When sudovikovite (PtSe2) is calculated with r2SCAN+D4, the enthalpy of formation is -0.45 eV atom⁻¹.
When Au at an interstitial site (Au_{i}) in ZnHfN2 (zinc hafnium nitride) (P3m1, trigonal) is calculated with the study of a defect (r2SCAN, against HSE06's band edges), the ΔH_f of the defect at E_F = E_VBM + E_g/2 in its most favorable growth limit is 4.20 eV and the interstitial E_f at E_F = E_g/2 (elemental chemical potential) is 3.48 eV.
When Al31Si16BiTe16 (P2, monoclinic) is calculated with HSEsol, the calculated SOC-corrected band gap is 0.87 eV, the calculated density is 3.51 g/cm3 and the energy above the convex hull of competing phases is 68 meV/atom.
When a (1 0 0) slab of Zr2Ti3Ge4 (zirconium titanium germanide) (P2_1/c, monoclinic) is calculated with r2SCAN, the work function is 4.78 eV.
We ran the study of adsorption in HSE06+D4 (starting from r2SCAN+rVV10's structures) on the (101) surface of Ag2HgGeTe2S2 (C2) (slab: large) and found that its adsorption energy E_ads of CO calculated using HSE06 with the D4 dispersion correction is -0.30 eV.
We ran r2SCAN+rVV10 on MgHg2Cd2Se5 (magnesium mercury cadmium selenide) (C2, monoclinic) and found that its total magnetic moment per atom is 0.00 μ_B/atom.
We ran HSE06 on cubic Mg2Ge and found that its calculated band gap is 0.52 eV. As measured, it has a band gap of 0.57 eV (0 K, indirect).
When Co3Fe4(PO4)6 (P-1, triclinic) is calculated with r2SCAN+U, the largest atomic magnetic moment is 3.97 μB, the saturation magnetisation μ_0M_s is 0.00 T and the lowest energy among non-FM spin configurations, referenced to FM is -15 meV per magnetic atom.
We ran r2SCAN on AlCrO3 (R-3) and found that its total magnetic moment per atom is 0.00 μ_B/atom.
When LiFeP (lithium iron phosphide) (P4/nmm, tetragonal) is calculated with r2SCAN, the mean atomic volume is 14.0 Å³/atom.
When Ca3Ag3GeP2 (P-62m, hexagonal) is calculated with r2SCAN, the total magnetic moment per atom is 0.00 μ_B/atom.
We ran r2SCAN on Ac2O3 (actinium oxide) (Ia-3, cubic) and found that its E_b (hydrogenic donor) is 37.9 meV, its orbit radius of a donor electron in the hydrogenic model is 12.7 Å and its ε_static (point-charge screening) is 14.7.
We ran PBEsol on MnPd72Si23 (manganese palladium silicide) (P1, triclinic) and found that its calculated density is 10.19 g/cm3, its energy above the convex hull of competing phases is 8 meV/atom and its density of states at the Fermi level is 0.22 per eV per atom.
We ran RPBE on a (0 1 0) slab of NiP (nickel phosphide) (Pbca, orthorhombic) (remark: on (010), next to P) and found that its DFT-RPBE H2O dissociation barrier starting from the gas-phase molecule is 0.91 eV, its H2O dissociation TS energy (RPBE) is 0.91 eV and its RPBE energy of H2O fragments coadsorbed on neighboring sites is -0.11 eV.
We ran PBEsol on Ta63VN64 (tantalum vanadium nitride) (Fm-3m, cubic) and found that its total magnetic moment per atom is 0.00 μ_B/atom.
We ran r2SCAN+U on Li23AgMn4Cl32 (lithium silver manganese chloride) (C2/m, monoclinic) and found that its G is 19 GPa and its modulus of elasticity in tension is 47 GPa.
We ran r2SCAN on BaMg2O3 (barium magnesium oxide) (Immm, orthorhombic) (no spin) and found that its calculated density is 4.92 g/cm3 and its E_coh is 5.19 eV atom⁻¹.
When CaSe2O5 (Pbca) is calculated with HSE06, the calculated band gap is 5.11 eV.
We ran r2SCAN+rVV10 on LiN2 (lithium nitride) (P6_3/mmc, hexagonal) and found that its enthalpy of formation is -0.33 eV atom⁻¹.
When HgCdO2 (C2/m) (carriers: both) is calculated with HSE06 with spin-orbit coupling where it matters, averaged at 300 K, over all directions, the average effective mass of holes with the HSE06 hybrid functional is 1.23 m_e.
We ran r2SCAN on a (1 1 0) slab of GdNi2Sn intermetallic (Fm-3m, cubic) and found that its work function is 3.12 eV.
We ran r2SCAN on a (32-51) slab of Li12Ag6In intermetallic (R-3, rhombohedral) and found that its surface energy is 0.69 J m⁻².
When Zn at an interstitial site (Zn_{i}) in orthorhombic perovskite LaInO3 is calculated with r2SCAN, the insertion voltage for a single Zn atom is -2.23 V, the effective volume of one added zinc atom is 25.8 Å³ and the change in the cell's net magnetic moment due to a single zinc interstitial is 0.00 μB.
When a (01-12) slab of Ba3Ru2O9 (barium ruthenium oxide) (R-3m, rhombohedral) is calculated with r2SCAN, the work function is 4.17 eV.
When MgInCrS4 (magnesium indium chromium sulfide) (Imma, orthorhombic) is calculated with r2SCAN, the G is 32 GPa and the modulus of elasticity in tension is 85 GPa.
When Cu6TiMoSe8 (copper titanium molybdenum selenide) (P-42m, tetragonal) is calculated with r2SCAN, the enthalpy of formation is -0.54 eV atom⁻¹.
We ran r2SCAN on a (3 0 1) slab of Al8Ge (aluminum germanide) (I4/mmm, tetragonal) and found that its ΔE_F* (r2SCAN) is -1.473 eV.
When a (10-10) slab of LaGaBi2 intermetallic (P6/mmm, hexagonal) is calculated with r2SCAN+rVV10, the surface energy is 0.97 J m⁻².
When D022 TiAl3 is calculated with r2SCAN, the bulk modulus B is 116 GPa. Measurements on it find a bulk modulus of 105.6 GPa (tI8, polycrystal, average of single-crystal constants).
When a (0 1 0) slab of HfTi2C3 (hafnium titanium carbide) (Immm, orthorhombic) is calculated with the study of adsorption in HSE06+D4 (starting from r2SCAN's structures), the ΔE_ads of H (HSE06-D4) is -0.94 eV.
We ran r2SCAN on KMgAsO4 (Pna21) and found that its total magnetic moment per atom is 0.00 μ_B/atom.
When BaIrAs2 (barium iridium arsenide) (Cmcm, orthorhombic) is calculated with r2SCAN+rVV10, the calculated density is 8.79 g/cm3, the energy above the convex hull of competing phases is 37 meV/atom, the E_coh is 4.84 eV atom⁻¹ and the density of states at the Fermi level is 0.36 per eV per atom.